With rev-vdW-DF2, we obtain for SiN(CH3)2 on Si-terminated NbSi2(10-12) a net Bader charge on the adsorbate of -0.03 e, a work function change on adsorption (one adsorbate per 1.53 nm²) of -0.63 eV and a highest harmonic wavenumber of the adsorbate of 3011 cm-1. With r2SCAN+rVV10, we obtain for Fe(acac)3 adsorbed on hydroxylated α-Al2O3(0001), with 15.3 bridging OH per nm² (coverage 0.73 per nm², intact) a net Bader charge on the adsorbate of 0.01 e, a vacuum level shift on adsorption of -0.52 eV and a magnitude of the adsorbate's Hirshfeld spin moment of 4.99 μB. With rev-vdW-DF2, we obtain for Rh(211) with adsorbed Rh(PF3)2 (remark: some starts fell apart, so it may be short-lived) a net Bader charge on the adsorbate of -0.09 e, a work function change on adsorption (one adsorbate per 1.07 nm²) of 0.33 eV and a highest harmonic wavenumber of the adsorbate of 842 cm-1. Calculations on the O2/m-HfO2(-111) adsorption system, fluorinated surface with 18.3 fluorine atoms/nm² (coverage 0.76 per nm², intact) with r2SCAN+rVV10 (remark: the surface is metastable, as it has a lower form) yield a net Bader charge on the adsorbate of 0.01 e, a vacuum level shift on adsorption of -0.10 eV and a magnitude of the adsorbate's Hirshfeld spin moment of 1.97 μB. With r2SCAN+rVV10, we obtain for NH3 adsorbed on β-Si3N4(0001) with 6.0 F and 6.0 NH per nm² (coverage 0.67 per nm², intact) a net Bader charge on the adsorbate of 0.03 e and a vacuum level shift on adsorption of -0.31 eV. Calculations on F adatom on clean Mo(110) (coverage 0.89 per nm²) with r2SCAN+rVV10 yield a net Bader charge on the adsorbate of -0.75 e, a work function change on adsorption of 0.00 eV and a magnitude of the adsorbate's Hirshfeld spin moment of 0.00 μB. Calculations on MeNH2 adsorbed on bare RuAl(110) (coverage 1.00 per nm², intact) with r2SCAN+rVV10 yield a net Bader charge on the adsorbate of 0.11 e and a work function change on adsorption of -0.95 eV. With rev-vdW-DF2, we obtain for SiHI2(ads) on hex. MoSi2(10-11) (Si-term.) (remark: the surface itself rearranges; an adsorbate has partly split; some starts fell apart, so it may be short-lived) a net Bader charge on the adsorbate of -0.38 e, a work function change on adsorption (one adsorbate per 1.07 nm²) of -0.23 eV and a highest harmonic wavenumber of the adsorbate of 2020 cm-1. Calculations on SiH4 adsorbed on the clean GaN(10-10) surface (coverage 1.01 per nm², intact) with r2SCAN+rVV10 (remark: at best metastable, as a reacted form is lower in r2SCAN+rVV10) yield a net Bader charge on the adsorbate of 0.03 e and a vacuum level shift on adsorption of -0.32 eV. Calculations on H2O adsorbed on bare Si(111), with adatoms and rest atoms (2×2) (coverage 0.65 per nm², intact) with r2SCAN+rVV10 yield a net Bader charge on the adsorbate of 0.00 e and a vacuum level shift on adsorption of -0.28 eV. With r2SCAN+rVV10, we obtain for H2 precursor or reactant on an unpassivated β-Ga2O3(010) surface (coverage 0.73 per nm², intact) (remark: the surface is metastable, as it has a lower form; at best metastable, as a reacted form is lower in r2SCAN+rVV10) a net Bader charge on the adsorbate of 0.03 e and a vacuum level shift on adsorption of -0.15 eV. Calculations on CH2CHC on Al-terminated γ-TiAl(110) with rev-vdW-DF2 yield a net Bader charge on the adsorbate of -2.00 e, a work function change on adsorption (one adsorbate per 1.37 nm²) of -0.18 eV and a highest harmonic wavenumber of the adsorbate of 3108 cm-1. Calculations on trimethylaluminum (TMA) adsorbed on clean W(110) (coverage 0.88 per nm², intact) with r2SCAN+rVV10 (remark: at best metastable, as a reacted form is lower in r2SCAN+rVV10) yield a net Bader charge on the adsorbate of 0.02 e and a work function change on adsorption of -0.80 eV. With r2SCAN+rVV10, we obtain for SiMe3Cl adsorbed on a free monolayer of WS2 (coverage 0.72 per nm², intact) a net Bader charge on the adsorbate of 0.00 e and a vacuum level shift on adsorption of -0.27 eV. Calculations on cyclo[CCHCH2CHCHCHCHCH]* on Si-terminated IrSi(011) (lattice axes b < a < c) with rev-vdW-DF2 yield a net Bader charge on the adsorbate of -1.82 e, a work function change on adsorption (one adsorbate per 1.57 nm²) of -0.58 eV and a highest harmonic wavenumber of the adsorbate of 3039 cm-1. Calculations on Ru(0001) with adsorbed CH3CH2C with rev-vdW-DF2 yield a net Bader charge on the adsorbate of -0.42 e, a work function change on adsorption (one adsorbate per 1.02 nm²) of -0.42 eV and a highest harmonic wavenumber of the adsorbate of 3012 cm-1.